Simulation summary

With PBEsol, we obtain for trigonal InBNP in P3m1 (at 4 GPa) a mean atomic volume of 13.3 A^3/atom.
Calculations on orthorhombic Ta2ZnSn in Pmmm (-0.8% biaxial strain in the (001) plane) with PET-OMAD-S (machine-learned potential) (remark: without LO-TO splitting) yield a highest-frequency Γ mode without LO–TO splitting of 211 cm-1.
With CHGNet 0.3.0 (machine-learned potential), we obtain for AlAsO4 in I-4 (remark: without LO-TO splitting) a highest-frequency Γ mode without LO–TO splitting of 887 cm-1.
Calculations on monoclinic ordered GeS0.5Se1.5 in C2 with WC (remark: doubtful: it includes the strain energy of another functional's geometry) yield an E_form of -0.23 eV per atom.
Calculations on a 2D slab of In3Ga3S2Se4 with PBE+D4 yield a theoretical Eg (direct) of 1.867 eV.
Calculations on a 2D slab of bismuth(III) chloride with LDA yield an E_vac − E_VBM of 7.79 eV.
With r2SCAN, we obtain for Al3NPAs in P3m1 an a-axis lattice constant of 3.696 Å, a c lattice constant of 17.78 Å, a density of 3.171 g/cm³ and a mean nearest-neighbor separation of 2.150 Å.
Calculations on TiV in I41/amd (on the lattice of TiNb) with PBEsol yield a mean nearest-neighbor separation of 2.803 Å and a mean distance between the vanadium site and the 8 closest atoms of 2.803 Å.
Calculations on orthorhombic SiCO4 in Cmmm (at 2 GPa) with HSE06@PBE yield a theoretical Eg (direct) of 4.404 eV.
Calculations on orthorhombic Fe4CoPdNi2 in Amm2 (+1.5% biaxial strain in the (001) plane) with EAM (force field) yield a mean atomic volume of 12.1 A^3/atom.
With AM05, we obtain for cubic Laves phase ZrNi2 a theoretical Eg of 0.00 eV.
Calculations on Na2TaNbO6 in P4/mmm (-1.5% biaxial strain in the (001) plane) with PBE0@PBE yield a theoretical Eg of 4.32 eV.
Calculations on hexagonal ordered Ta0.8Nb0.2C in P-6m2 (on the lattice of Ta4NbN5) with PBEsol yield an elastic stiffness coefficient c33 of 876.3 GPa, an elastic stiffness coefficient c44 of 109.4 GPa, a Poisson's ratio νH in the Hill approximation of 0.310, a polycrystalline P-wave velocity of 6.673 km/s, a vt (polycrystal) of 3.503 km/s and a θD from the mean sound velocity of 530.4 K.
Calculations on hexagonal NaFeN in P63mc with HSE06 yield a theoretical Eg (direct) of 1.380 eV.
With PBEsol, we obtain for a 2D slab of magnesium aluminium hydride (remark: without LO-TO splitting) a highest-frequency Γ mode without LO–TO splitting of 2015 cm-1.
Calculations on monoclinic SnGe2Si3N8 in Pm (+2% uniaxial strain along [001], other dimensions held) with PBE yield a lowest optical phonon frequency at Γ (imaginary shown as negative) of 90.12 cm-1, a direction-averaged optical dielectric constant of 5.041 and a mean long-wavelength refractive index of 2.245.